DFT results

| Formula | Symmetry | Case | Functional | Remark | ²⁹Si isotropic hf coupling (A_xx + A_yy + A_zz)/3 [MHz] | Anisotropic HF interaction constant b for ²⁹Si (defined by A∥ = a + 2b) [MHz] |
|---|---|---|---|---|---|---|
| diamond cubic Si | Fd-3m | Au on Si's site next to N on Si's site, charge +1, spin 1/2, about C1 symmetry, nucleus: Si with 4 Si at 2.35 to 2.36 Å, 7.84 Å from the atom with the most spin | DD-PBE0 on HSE06 geometries | the isotropic part lacks core polarization | -13.8 | -4.17 |
| beta-Si3N4 | P63/m | P on Si's site next to P on Si's site, charge +1, spin 1/2, about C1 symmetry, nucleus: Si with 4 N at 1.73 to 1.76 Å, 2.94 Å from the atom with the most spin | hybrid DFT (HSE06) | this charge is never the stable one; the isotropic part lacks core polarization | -21.2 | -0.86 |